Computed values

1. gaseous NbBr2⁻, quintet, anion of: niobium dibromide: ωB97X-D3(BJ) (remark: a ground state's spin is unsure) Nb partial atomic charge (Hirshfeld) -0.07 e, Hirshfeld atomic charge of each Br -0.47 e, Hirshfeld spin density on Nb 3.77, unpaired spin population on each bromine from Hirshfeld analysis 0.11
2. gaseous Nb(NMe2)2⁻, triplet, anion of: bis(dimethylamido)niobium: ωB97X-D3(BJ) Nb partial atomic charge (Hirshfeld) -0.14 e, sum of Hirshfeld atomic charges within each NMe2 ligand -0.43 e, Hirshfeld spin density on Nb 1.96, Hirshfeld spin population on each NMe2 ligand 0.02
3. gaseous NbF3Cl2⁻, doublet, anion of: dichlorotrifluoroniobium: ωB97X-D3(BJ) Nb partial atomic charge (Hirshfeld) 0.73 e, min. signed Hirshfeld charge on one F atom -0.31 e, most positive Hirshfeld charge on a single F atom -0.29 e, Hirshfeld atomic charge of each Cl -0.41 e, Hirshfeld spin density on Nb 0.82, least positive Hirshfeld spin population of any fluorine atom 0.00
4. gaseous NbCl4⁻, triplet, anion of: niobium tetrachloride: ωB97X-D3(BJ) Nb partial atomic charge (Hirshfeld) 0.45 e, Hirshfeld atomic charge of each Cl -0.36 e, Hirshfeld spin density on Nb 1.62, unpaired spin population on each chlorine from Hirshfeld analysis 0.09
5. gaseous NbEtCl4, name: tetrachloro(ethyl)niobium: ωB97X-D3(BJ) Nb partial atomic charge (Hirshfeld) 0.75 e, net Hirshfeld charge on the Et ligand -0.09 e, min. signed Hirshfeld charge on one Cl atom -0.18 e, most positive Hirshfeld charge on a single Cl atom -0.14 e
6. gaseous NbCl4(NHMe)⁻, doublet, anion of: tetrachloro(methylamido)niobium: ωB97X-D3(BJ) Nb partial atomic charge (Hirshfeld) 0.59 e, min. signed Hirshfeld charge on one Cl atom -0.39 e, most positive Hirshfeld charge on a single Cl atom -0.32 e, Hirshfeld charge on the methylamido ligand -0.22 e, Hirshfeld spin density on Nb 0.82, least positive Hirshfeld spin population of any chlorine atom 0.01
7. gaseous Nb(vinyl)Cl4, name: tetrachloro(vinyl)niobium: ωB97X-D3(BJ) Nb partial atomic charge (Hirshfeld) 0.75 e, Hirshfeld charge on the vinyl group -0.12 e, min. signed Hirshfeld charge on one Cl atom -0.17 e, most positive Hirshfeld charge on a single Cl atom -0.15 e
8. gaseous NbF5(AsH3)⁺, doublet, in loosely held pieces, cation of: (arsine)pentafluoroniobium: ωB97X-D3(BJ) Nb partial atomic charge (Hirshfeld) 1.21 e, min. signed Hirshfeld charge on one F atom -0.25 e, most positive Hirshfeld charge on a single F atom -0.18 e, Hirshfeld spin density on Nb 0.01, least positive Hirshfeld spin population of any fluorine atom 0.00, max. Hirshfeld spin on any one F atom 0.08